Computed values

We ran r2SCAN+D3(BJ) on CTe2 (space group Pbcn) (-1.2% biaxial strain in the (001) plane) and found that its theoretical band gap is 0.86 eV.

We ran r2SCAN meta-GGA on Co2PdNi9 (space group P4/mmm) and found that its volume is 11.0 Å³ per atom.

We ran rev-vdW-DF2 on CrRu2 (space group C2/m) ((001) in-plane biaxial strain of -2.4%) and found that its density of states within about 0.2 eV of the Fermi level is 1.035 states/eV per atom.

When Mg2Pt2Si3 (space group C2/m) (at the lattice parameters of Mg2Ni2Si3) is calculated with BLYP, the theoretical band gap is 0.00 eV.

We ran DFT-LDA on Zr4SiCdC2 (space group P-6m2) and found that its density of states within about 0.2 eV of the Fermi level is 0.539 states/eV per atom.

We ran AM05 on In2AsPS6 (space group Pmmm) and found that its hole mass (harmonic mean over directions) is 0.992 m_e.

When Fe3CoMnNi (space group P4mm) (-1.6% biaxial strain in the (001) plane) is calculated with PET-OMat-S (machine-learned potential), the volume is 11.3 Å³ per atom.

When WRu3CoSi5 (space group P4mm) ((001) in-plane biaxial strain of +2.4%) is calculated with mBEEF, the density of states within about 0.2 eV of the Fermi level is 0.467 states/eV per atom.

When InCuSn8 (space group C222) is calculated with TM, the density of states within about 0.2 eV of the Fermi level is 0.490 states/eV per atom.

We ran r2SCAN meta-GGA on CaRhIn2 (space group Cmcm) and found that its density is 6.938 g/cm³, its mean distance to the nearest neighbour is 2.805 Å, its lattice constant a is 4.343 Å, its lattice constant b is 10.40 Å, its lattice constant c is 7.894 Å and its mean distance from the Rh site to its 9 nearest neighbours is 2.870 Å.

We ran AK13 on Mg3Al2S5Se (space group R3) and found that its mean electron effective mass is 1.37 electron masses.

When Al5NPAs3 (space group Imm2) is calculated with GFN1-xTB (tight binding), the lowest optical phonon at the zone centre (negative if imaginary) is 40.52 cm⁻¹.

When Fe7Al (space group I4/mmm) is calculated with r2SCAN meta-GGA (remark: doubtful), the bulk modulus is 168 GPa.

When HfAuZn4 (space group F-43m) is calculated with SG4, the density of states within about 0.2 eV of the Fermi level is 0.815 states/eV per atom.

When TaW2Co (space group Fm-3m) is calculated with r2SCAN meta-GGA (remark: not the ground state), the volume is 15.3 Å³ per atom.

We ran HISS+SOC on ScZr2Ag3Al3 (space group Amm2) and found that its theoretical band gap is 0.00 eV.

When Cu12Zn3Sn (space group P4/mmm) (at 4 GPa) is calculated with MVS, the density of states within about 0.4 eV of the Fermi level is 0.262 states/eV per atom.

We ran DFT-LDA on scandium dioxide (ScO2) (space group C2/m) and found that its volume is 10.1 Å³ per atom.

When Ti5VRhNi (space group Pmm2) is calculated with r2SCAN meta-GGA, the theoretical band gap is 0.00 eV.

When K2CuC2O6 (space group Fdd2) (under an applied pressure of 9 GPa) is calculated with HSE06 hybrid DFT, the net magnetic moment is 0.09 μB per atom.

We ran r2SCAN meta-GGA on Ga2TeS (space group P4/mmm) (at the lattice parameters of Al2TeS) and found that its density of states within about 0.2 eV of the Fermi level is 0.319 states/eV per atom and its mean Fermi velocity is 9.178 10⁵ m/s.

When FePSe (space group P2_1/c) (+1.5% [001] uniaxial strain) is calculated with SevenNet-0 (machine-learned potential), the energy relative to the unstrained cell is 1.389 meV/atom and the uniaxial stress, positive in tension is 2.090 GPa.

When aluminum diboride (AlB2) (space group P6/mmm) (under +3.6% shear between [11-20] and [1-100]) is calculated with HSE06 hybrid DFT, the theoretical band gap is 0.00 eV.

When Ho2CN2O2 (space group P-3m1) (at 5 GPa) is calculated with DFT (PBEsol), the lattice constant a is 3.630 Å, the lattice constant c is 8.011 Å, the density is 7.301 g/cm³, the mean distance to the nearest neighbour is 1.775 Å, the shortest distance from N to its first shell of neighbours is 1.229 Å and the longest distance from N to its first shell of neighbours is 1.229 Å.